Computed values

## orthorhombic CH4N2Te (Pnma)
GW (G0W0 from HSE06) results
calculated band gap: 5.01 eV

## monoclinic AlAsO4 (aluminum orthoarsenate) (P2_1)
DD-r²SCANH results
calculated band gap: 5.52 eV